{"formula": "non-crystalline In–Ga–Zn oxide with [In]:[Ga]:[Zn] = 1:2:1", "case": "O atom (bonded to 2 In and 1 Ga; 2.68 Å from the defect) at interstitial H (charge -1; as a hydroxyl; nearest metals Zn at 2.3 Å, Zn at 2.4 Å, Ga at 2.5 Å, In at 2.7 Å and In at 3.0 Å)", "xc": "LAK on r2SCAN geometries", "remark": "such values missed their lab check; a learned potential made the glass; metals trap two of the electrons, and in HSE06 such forms are almost never as stable as charge +1", "quadrupole coupling C_Q of ¹⁷O [MHz]": 4.09}
{"formula": "HfAl2O5 in non-crystalline form", "case": "one H2O molecule, lowest-energy solute site in one amorphous cell, centred 2.26 Å from the nearest atom of the solute-free host, minimum solute–host separation r(H–O) = 1.36 Å", "xc": "PBE0-D3(BJ) on r2SCAN+rVV10 geometries", "remark": "not checked against measurements; a learned potential made the glass; for the intact gas, which may also react with the glass", "solution energy (from the free gas, negative if bound) [eV]": -0.48}
{"formula": "bare Mo(110)", "case": "reaction HfCl4 → HfCl4* (between the inhibitors) at a full inhibitor layer of trimethoxy(propyl)silane (bound by Si(nPr)(OMe)3 → SiC5H13O2* + CH2O* + ½ H2; 2.0 per nm²), 1.54 nm² cell, gas at 10 Pa", "xc": "transition-state theory on r2SCAN+rVV10", "remark": "not checked against measurements; from a constrained structure, not a true saddle; the inhibitors move aside, over an unknown barrier; the top may be a constrained point on the way into the layer; with estimated vibrations", "log10 of the net rate per site in s⁻¹, ignoring competing reactions (150 °C)": -1.5, "log10 of the net rate per site in s⁻¹, ignoring competing reactions (250 °C)": -1.3, "log10 of the net rate per site in s⁻¹, ignoring competing reactions (350 °C)": -1.2}
{"formula": "Si–Cl bond cleavage in SiCl(OH)2-Cl by HF in aqueous solution", "case": "3 extra explicit H2O, [etchant] = 1 M, associative pathway", "xc": "ωB97M-V/C-PCM//B3LYP-D4", "remark": "this method missed its lab check", "Gibbs energy of the reactant complex relative to the separated reactants (25 °C) [kJ/mol]": 20.4, "Gibbs energy of the first transition state relative to the separated reactants (Si-F forms and 2 H transfers, 25 °C) [kJ/mol]": 48.9, "Gibbs energy of the intermediate relative to the separated reactants (adduct, 25 °C) [kJ/mol]": -0.1, "Gibbs energy of the second transition state relative to the separated reactants (Si-Cl breaks, 25 °C) [kJ/mol]": -0.5, "Gibbs energy of the product complex relative to the separated reactants (25 °C) [kJ/mol]": -27.5}
{"formula": "am-InGaZnO4", "case": "O atom (bonded to 2 In, 1 Ga and 1 Zn at 1.87 to 2.24 Å), defect-free, melt-quenched sample 2", "xc": "HSE06 on r2SCAN geometries", "remark": "such values missed their lab check; a learned potential made the glass", "quadrupole coupling C_Q of ¹⁷O [MHz]": 2.34}
{"formula": "clean (0001) facet of α-Al2O3", "case": "reaction Al* + CH3COOH(g) → Al(CH3COO)* + H* (on O) at a top Al atom (originally bonded to 3 O), cell area 1.37 nm²", "xc": "RPBE//r2SCAN+rVV10", "remark": "not checked against measurements", "reaction energy of the ligand's uptake [eV]": -1.63}
{"formula": "gaseous TiCl4(NCMe)", "case": "name: (acetonitrile)tetrachlorotitanium", "xc": "ωB97M-V//ωB97X-D3(BJ)", "remark": "not checked against measurements", "vertical ionization energy [eV]": 10.57, "adiabatic ionization energy [eV]": 9.51, "vertical electron affinity [eV]": 2.12, "adiabatic electron affinity (the anion is in loosely held pieces) [eV]": 3.17, "anion vertical detachment energy (the anion is in loosely held pieces) [eV]": 3.96}
{"formula": "(01-12) GaF3 at the fivefold site", "case": "top Ga atom (originally bonded to 5 F) carrying 3 OCH3 (the surface has 3 F fewer), cell area 2.01 nm²", "xc": "r2SCAN+rVV10", "remark": "a state may be metastable", "Bader charge of the Ga atom [e]": 2.13, "total Bader charge of the ligands [e]": -1.83, "outward displacement of the Ga atom [Å]": 0.28, "length of the Ga atom's shortest bond to the surface [Å]": 1.94, "number of the Ga atom's remaining bonds to the surface": 3}
{"formula": "Si(NH2)(OH)2-NH2 + HF reaction in water (Si–N bond breaking, silicon nitride cluster model)", "case": "3 extra explicit H2O, [etchant] = 1 M, associative pathway", "xc": "r2SCAN-D4/SMD//B3LYP-D4", "remark": "this method missed its lab check; the change with temperature is unreliable; ωB97M-V's Si-N barriers are far below those from measured etch rates", "log10 of the Eyring rate per bond in s⁻¹ (80 °C, 1 mol/L of etchant)": 8.9}
{"formula": "dissociative electron attachment to gas-phase SbH2(SH) forming SH⁻ and SbH2", "xc": "ωB97M-V//ωB97X-D3(BJ)", "remark": "not checked against measurements", "thermochemical threshold energy at 0 K [eV]": 0.22}
{"formula": "a-HfO2 with a surface OH coverage of 6.7 per nm²", "case": "bis(cyclopentadienyl)dimethylhafnium adsorbed on a full inhibitor layer of trimethoxy(propyl)silane (bound by Si(nPr)(OMe)3 + H* → SiC5H13O2* + CH4O; 2.5 per nm²), less one molecule per cell,, 1.19 nm² surface unit cell, gas-phase pressure of 10 Pa", "xc": "transition-state theory on ωB97M-V//r2SCAN+rVV10", "remark": "not checked against measurements; one patch of a glass that a learned potential made; with estimated vibrations", "log10 of the equilibrium fractional coverage by the intact molecule, ignoring reactions (250 °C)": -3.3}
{"formula": "the reaction TaCp(CO)4(g) + 3 Al(CH3)3(g) + 28/11 H2(g) → Al3Ta(s) + CpH(g) + 27/22 C2H4(g) + 4 CO(g) + 72/11 CH4(g)", "xc": "CCSD(T) with measured sublimation enthalpies and rev-vdW-DF2's formation energy of the solid", "reaction enthalpy at 298 K [eV]": -1.54}
{"formula": "the gas-phase dissociation AuF2⁺ → AuF + F⁺", "xc": "ωB97M-V//ωB97X-D3(BJ)", "remark": "not checked against measurements; includes a large, rough spin-orbit shift", "dissociation energy at 0 K [eV]": 8.36}
{"formula": "4H-carborundum", "sg": "P6_3mc", "case": "F_C-P_Si associate, 4H polytype, charge +1, spin 1/2, on the hexagonal site of Si and the quasi-cubic site of C, about C1 symmetry, nucleus: Si with 4 C at 1.88 to 1.89 Å, 2.94 Å from the atom with the most spin", "xc": "PBEsol on HSE06 geometries", "net spin on the atom (in its Voronoi cell) [electrons]": 0.028}
{"formula": "elementary step Rh(C2H4)* + * → Rh* + C2H4* on Rh(111)", "xc": "rev-vdW-DF2", "remark": "this method missed its lab check", "activation barrier from the adsorbed reactant [eV]": 0.52}
{"formula": "TiO2 in the anatase structure with Ti-site substitution of 5 Sn per 8 f.u.", "case": "single stress-free SQS cell, P2, axes as in undistorted anatase, a ≤ b", "xc": "PBEsol", "remark": "the same calculation in r2SCAN+rVV10 missed its lab check", "soft-mode frequency along a [cm-1]": 253, "soft-mode frequency along b [cm-1]": 253, "soft-mode frequency along c [cm-1]": 299, "soft-mode share of the ionic permittivity along a": 0.19, "soft-mode share of the ionic permittivity along b": 0.19, "soft-mode share of the ionic permittivity along c": 0.14}